low-density amorphous InGaZnO4 (5.24 g/cm³), O atom (bonded to 3 In; to 3 In and 1 Zn without the defect; 1.99 Å from the defect) at interstitial H (charge -1; as a hydroxyl; nearest metals Zn at 2.5 Å, Ga at 2.5 Å, In at 2.6 Å, In at 2.7 Å and Zn at 3.0 Å) by LAK on r2SCAN geometries (remark: such values missed their lab check; a learned potential made the glass; metals trap two of the electrons, and in HSE06 such forms are almost never as stable as charge +1; includes a lasting rearrangement of the glass) -> C_Q(¹⁷O) 2.83 MHz